First-principles data

* Y-Co-Ni compound YCoNi in Imma: r2SCAN crystal density 7.45 g/cm^3, E_compound − E_competing phases 60 meV per atom, E_coh per atom 4.69 eV atom⁻¹, electronic DOS g(EF) 0.72 per eV per atom
* tungsten silicide (WSi) in P4/nmm: r2SCAN crystal density 12.59 g/cm^3, E_compound − E_competing phases 6 meV per atom, E_coh per atom 6.55 eV atom⁻¹, electronic DOS g(EF) 0.19 per eV per atom
* Pb-Sn compound Pb3Sn in P-4m2: r2SCAN crystal density 7.62 g/cm^3, E_compound − E_competing phases 155 meV per atom, E_coh per atom 2.77 eV atom⁻¹, electronic DOS g(EF) 0.20 per eV per atom
* strontium yttrium oxide (Sr2YO3) in Immm: r2SCAN crystal density 5.49 g/cm^3, E_compound − E_competing phases 146 meV per atom, E_coh per atom 5.67 eV atom⁻¹, electronic DOS g(EF) 0.23 per eV per atom
* potassium zinc arsenide (KZnAs) in P63/mmc: r2SCAN+rVV10 crystal density 3.88 g/cm^3, E_compound − E_competing phases -101 meV per atom, E_coh per atom 2.48 eV atom⁻¹
* barium gallium hydride (BaGa2H2) in P-3m1: r2SCAN crystal density 5.28 g/cm^3, E_compound − E_competing phases -92 meV per atom, E_coh per atom 3.03 eV atom⁻¹, electronic DOS g(EF) 0.04 per eV per atom
* Ca-Ag-Al compound CaAg2Al3 in P6/mmm: r2SCAN crystal density 4.86 g/cm^3, E_compound − E_competing phases -28 meV per atom, E_coh per atom 3.40 eV atom⁻¹, electronic DOS g(EF) 0.25 per eV per atom
* BaIrGe3 in I4mm: r2SCAN crystal density 8.53 g/cm^3, E_compound − E_competing phases -20 meV per atom, E_coh per atom 4.72 eV atom⁻¹, electronic DOS g(EF) 0.34 per eV per atom
* Ir-Nb-Al compound Ir2NbAl in P4/mmm: r2SCAN crystal density 14.30 g/cm^3, E_compound − E_competing phases -19 meV per atom, E_coh per atom 6.94 eV atom⁻¹, electronic DOS g(EF) 0.42 per eV per atom
* GaGe2Bi in I-42d: r2SCAN+rVV10 crystal density 6.49 g/cm^3, E_compound − E_competing phases 108 meV per atom, E_coh per atom 3.32 eV atom⁻¹, electronic DOS g(EF) 0.07 per eV per atom
* gadolinium aluminum oxide (Gd3AlO6) in P-1: r2SCAN crystal density 7.36 g/cm^3, E_compound − E_competing phases 170 meV per atom, E_coh per atom 6.75 eV atom⁻¹
* rubidium silver hafnium telluride (RbAgHfTe3) in P21/m: r2SCAN crystal density 6.33 g/cm^3, E_compound − E_competing phases -5 meV per atom, E_coh per atom 3.72 eV atom⁻¹
* Ce-Au-Al compound CeAu2Al2 in P4/nmm: r2SCAN crystal density 9.57 g/cm^3, E_compound − E_competing phases -45 meV per atom, E_coh per atom 4.39 eV atom⁻¹, electronic DOS g(EF) 0.55 per eV per atom
* ordered Sn0.5Si0.5C in Pna21: r2SCAN+rVV10 crystal density 5.54 g/cm^3, E_compound − E_competing phases 379 meV per atom, E_coh per atom 5.71 eV atom⁻¹
* Pd-In-Sn compound PdIn3Sn4 in I4/mmm: r2SCAN+rVV10 crystal density 7.99 g/cm^3, E_compound − E_competing phases 262 meV per atom, E_coh per atom 3.21 eV atom⁻¹, electronic DOS g(EF) 0.39 per eV per atom
* InRb2Ge4As7 in Cm, ISPIN = 1: r2SCAN+rVV10 crystal density 4.74 g/cm^3, E_coh per atom 3.29 eV atom⁻¹
* Hf-Ni-Bi compound HfNiBi in Pmma: r2SCAN+rVV10 crystal density 11.33 g/cm^3, E_compound − E_competing phases -36 meV per atom, E_coh per atom 5.11 eV atom⁻¹, electronic DOS g(EF) 0.51 per eV per atom
* CoSc2GeSi in C2/m: PBEsol crystal density 5.18 g/cm^3, E_compound − E_competing phases 1 meV per atom, electronic DOS g(EF) 0.62 per eV per atom
* Ba2Bi3 in Immm: r2SCAN+rVV10 crystal density 7.78 g/cm^3, E_compound − E_competing phases -14 meV per atom, E_coh per atom 3.37 eV atom⁻¹, electronic DOS g(EF) 0.45 per eV per atom
* magnesium zinc sulfide (Mg2ZnS3) in Cc: r2SCAN+rVV10 crystal density 2.71 g/cm^3, E_compound − E_competing phases 50 meV per atom, E_coh per atom 3.83 eV atom⁻¹
* Ge2Te3 in R-3m: rev-vdW-DF2 crystal density 6.44 g/cm^3, E_compound − E_competing phases 49 meV per atom, electronic DOS g(EF) 0.60 per eV per atom
* Sr3Ga2P4 in C2/c: r2SCAN+U crystal density 3.89 g/cm^3, E_compound − E_competing phases -13 meV per atom [observed: density 3.931 g/cm³ (monoclinic, single crystal, 200 K, X-ray density)]
* yttrium platinum antimonide (YPt7Sb2) in I4/mmm: r2SCAN crystal density 15.24 g/cm^3, E_compound − E_competing phases 12 meV per atom, E_coh per atom 5.53 eV atom⁻¹, electronic DOS g(EF) 0.27 per eV per atom
* Fe2AlO5B in Pbam: r2SCAN+U crystal density 4.48 g/cm^3, E_compound − E_competing phases 1 meV per atom